Simulation summary

Mo2AlC (R3m), Mn substituting for Mo (site 2 of 2), 1 in 14 by r2SCAN+rVV10 → substitution energy -0.1 eV
Y2Ni3ZnGe4 (P-4m2), Al substituting for Zn, 1 in 4 by HSE06 → substitution energy -0.4 eV
NbRu2Al (Fm-3m), Mo substituting for Ru, 1 in 16 by SOGGA (remark: doubtful: it includes the strain energy of another functional's geometry) → substitution energy 1.7 eV
monoclinic CaV2O6 (No. 12), point defect Se_{O} (site 1 of 3), site fraction 1/36 by LDA (remark: doubtful: it includes the strain energy of another functional's geometry) → substitution energy 3.6 eV